First-principles data

At the ωB97X-D3(BJ) level, gaseous Ir(C2H5)(acac)I(CO) (acac: acetylacetonate) shows a μ of 6.50 D.
According to ωB97M-V without VV10//ωB97X-D3(BJ), gaseous YCl2 (name: yttrium dichloride) has a dipole moment μ of 2.98 D.